With DFT-r2SCAN, we obtain for Heusler TmCu2In an interband ε2 (0.5 eV) of 18, an interband ε2 (0.75 eV) of 14, an interband ε2 (1 eV) of 25, an interband ε2 (1.25 eV) of 25, an interband ε2 (1.5 eV) of 21 and an interband ε2 (2 eV) of 16.
Calculations on Ta5Ru6Sb [No. 71] with DFT-r2SCAN yield an interband ε2 (0.5 eV) of 29, an interband ε2 (0.75 eV) of 24, an interband ε2 (1 eV) of 29, an interband ε2 (1.25 eV) of 30, an interband ε2 (1.5 eV) of 29 and an interband ε2 (2 eV) of 28.
With DFT-r2SCAN, we obtain for Mg2Pd6B [No. 123] an interband ε2 (3 eV) of 8.2 and an interband ε2 (5 eV) of 4.5.
Calculations on YRh2Sb [No. 11] with DFT-r2SCAN yield an interband ε2 (0.5 eV) of 50, an interband ε2 (0.75 eV) of 21, an interband ε2 (1 eV) of 19, an interband ε2 (1.25 eV) of 21, an interband ε2 (1.5 eV) of 18 and an interband ε2 (2 eV) of 15.
With DFT-r2SCAN, we obtain for Ba3LaAl8 [No. 160] an interband ε2 (0.5 eV) of 73, an interband ε2 (0.75 eV) of 58, an interband ε2 (1 eV) of 36, an interband ε2 (1.25 eV) of 33, an interband ε2 (1.5 eV) of 32 and an interband ε2 (2 eV) of 18.
With DFT-r2SCAN, we obtain for Ca3MgZn4 [No. 123] an interband ε2 (0.5 eV) of 88, an interband ε2 (0.75 eV) of 30, an interband ε2 (1 eV) of 14, an interband ε2 (1.25 eV) of 9.2, an interband ε2 (1.5 eV) of 7.3 and an interband ε2 (2 eV) of 9.7.
With DFT-r2SCAN, we obtain for Sc2MoRu5B2 [No. 127] an interband ε2 (0.5 eV) of 32, an interband ε2 (0.75 eV) of 35, an interband ε2 (1 eV) of 28, an interband ε2 (1.25 eV) of 23, an interband ε2 (1.5 eV) of 24 and an interband ε2 (2 eV) of 32.
Calculations on ZrPdAl [P63/mmc] with DFT-r2SCAN yield an interband ε2 (3 eV) of 11 and an interband ε2 (5 eV) of 8.4.
With DFT-r2SCAN, we obtain for Mn2NiGe [F-43m] an interband ε2 (0.5 eV) of 35, an interband ε2 (0.75 eV) of 25, an interband ε2 (1 eV) of 20, an interband ε2 (1.25 eV) of 28, an interband ε2 (1.5 eV) of 18 and an interband ε2 (2 eV) of 15.
With r2SCAN+rVV10, we obtain for La3N2 [No. 166] an interband ε2 (0.5 eV) of 40, an interband ε2 (0.75 eV) of 27, an interband ε2 (1 eV) of 12, an interband ε2 (1.25 eV) of 11, an interband ε2 (1.5 eV) of 11 and an interband ε2 (2 eV) of 5.9.
With r2SCAN+rVV10, we obtain for La6P5Te [No. 12] an interband ε2 (3 eV) of 7.5 and an interband ε2 (5 eV) of 7.3.
Calculations on Ta2MoSi2 [No. 127] with DFT-r2SCAN yield an interband ε2 (0.5 eV) of 73, an interband ε2 (0.75 eV) of 83, an interband ε2 (1 eV) of 45, an interband ε2 (1.25 eV) of 38, an interband ε2 (1.5 eV) of 27 and an interband ε2 (2 eV) of 19.